First-principles data

crystal; system; method; remark; mean energy of the lowest minority-spin Mo d level in the conduction band (above the valence band edge) [eV]; bottom of the lowest minority-spin Mo d level in the conduction band (above the valence band edge) [eV]; top of the lowest minority-spin Mo d level in the conduction band (above the valence band edge) [eV]; filling of the lowest minority-spin Mo d level in the conduction band [%]; share on Mo of the lowest minority-spin Mo d level in the conduction band [%]
ZnO (P63mc) with Mo on 1.39% of the Zn sites (5.9×10²⁰ cm⁻³); periodic array of neutral dopants, at the undoped r2SCAN lattice, site symmetry 3m, no spin-orbit coupling; TASK on r²SCAN geometries; not checked against measurements; 3.78; 3.75; 3.85; 0.0; 73